Task: estimate the DFT-r2SCAN result for LaYSc6 (P-6m2, no. 187).
Answer: magnetic moment 0.54 μB per atom

Task: estimate the DFT-r2SCAN result for Sc8AsP3Te3 (R-3m).
Answer: interband ε2 (3 eV) 12 and interband ε2 (5 eV) 8.4

Q: What does DFT-r2SCAN give for CaRh2Sn (P4/mmm, no. 123)?
A: The field gradient Vzz (Ca) is 0.85 ×10²¹ V/m², the field gradient's asymmetry (Ca) is 0.00, the quadrupole coupling size (Ca) is 0.837 MHz, the highest NQR line (Ca) is 0.179 MHz, the field gradient Vzz (Rh) is -2.85 ×10²¹ V/m² and the field gradient's asymmetry (Rh) is 0.07.

Task: estimate the r2SCAN+rVV10 result for ordered Y2Sn0.75Ge0.25Te (R-3m, no. 166).
Answer: electrons per atom (filled shells, Te 5p) 4.6 and band centre from the Fermi level (filled shells, Te 5p) -3.63 eV

Task: estimate the DFT-r2SCAN result for Sc2CoP (P21/m, no. 11).
Answer: resistivity times mean free path along worst axis 88.1 ×10⁻¹⁶ Ω m²

Task: estimate the DFT-r2SCAN result for Na4Pb (I4/m).
Answer: volume 29.8 Å³ per atom

Q: What does DFT-r2SCAN give for HfAu2Zn (P4/mmm, no. 123)?
A: The colour CIELAB (L*) is 77, the colour CIELAB (a*) is 10, the colour CIELAB (b*) is 9 and the colour CIELAB (C*) is 13.

Task: estimate the DFT-r2SCAN result for CaRh3SnSi (P-6m2, no. 187).
Answer: states at Fermi level with spin-orbit coupling 0.31 per eV per atom